First-principles data

compound  theory  remark  reaction energy from total electronic energies [eV]  reaction free energy at 200 °C with each gas at 1 bar [eV]  reaction free energy at 300 °C with each gas at 1 bar [eV]  reaction free energy at 400 °C with each gas at 1 bar [eV]
the reaction 3 Hf(N(CH3)2)3Cp(g) + 3 N2H4(g) → Hf3N4(s) + 3 CpH(g) + 9/2 C2H4(g) + 9 HCN(g) + 15 H2(g) + 2 NH3(g)  r2SCAN+rVV10//rev-vdW-DF2  this method missed its lab check, putting depositions too far uphill  17.88  -4.59  -8.35  -12.13